Calculated properties

Crystal, Space group, Functional, Result
rhombohedral Na4BaSb2, R-3m, r2SCAN+rVV10, in-plane electron effective mass m*ab 0.43 mₑ; me* along c 0.32 mₑ
rhombohedral Cs3Na3CdBr8, R-3m, HSE06, "calculated smallest direct band-gap energy Eg,dir 4.53 eV; calculated SOC-corrected band gap 4.39 eV"
monoclinic Hf2ZrPd4As4, Pm, r²SCAN, density of states at the Fermi level 0.089 per eV per atom
tetragonal Zr2FeAu, P4/mmm, r²SCAN, Zr-4d N(EF) per eV per Zr atom 0.81; Fe-3d N(EF) per eV per Fe atom 0.55; Au-5d N(EF) per eV per Au atom 0.14
tetragonal Zr4CoPt, I422, r²SCAN, Co–Pt nearest-neighbor distance 2.73 Å; Zr–Co nearest-neighbor distance 2.80 Å
monoclinic Ca2ZnSn, P21/m, r²SCAN, second-order elastic constant C44 40.8 GPa; second-order elastic constant C55 23.6 GPa; second-order elastic constant C66 39.6 GPa; second-order elastic constant C15 6.3 GPa; second-order elastic constant C25 -1.4 GPa; second-order elastic constant C35 4.3 GPa
triclinic BaSbSe2F, P-1, HSE06, calculated band-gap energy 1.88 eV
rhombohedral Rb2Nb6VCl18, R-3, r2SCAN+U, average volume per atom 23.3 A^3/atom